DFT results

compound; case; method; remark; C_Q(⁷⁵As) [MHz]
GaAs; point defect V_As, charge 0, spin 1/2, about Cs symmetry, nucleus: As with 4 Ga at 2.44 to 2.48 Å, 2.48 Å from the atom with the most spin, mean of 2 alike; DD-PBE0 on HSE06 geometries; "this charge is never the stable one; the sign means little, as η is near 1"; 23.2